DFT results

orthorhombic Al2O3 (Pna21, no. 33) | DFT (r2SCAN) | powder SHG coefficient 0.10 pm/V | maximum second-order NLO coefficient d for co-polarized fundamental and SH waves 0.17 pm/V | Miller's delta 0.011 pm/V
orthorhombic Al4CO4 (Cmc21, no. 36) | DFT (r2SCAN) | powder SHG coefficient 0.79 pm/V | maximum second-order NLO coefficient d for co-polarized fundamental and SH waves 1.31 pm/V | Miller's delta 0.078 pm/V
tetragonal AgCuAl2Se4 (I-42m, no. 121) | DFT (r2SCAN) | powder SHG coefficient 3.76 pm/V | maximum second-order NLO coefficient d for co-polarized fundamental and SH waves 5.13 pm/V | Miller's delta 0.021 pm/V
GaAl3N4 (Cm) | DFT (r2SCAN) | powder SHG coefficient 1.07 pm/V | maximum second-order NLO coefficient d for co-polarized fundamental and SH waves 1.70 pm/V | Miller's delta 0.025 pm/V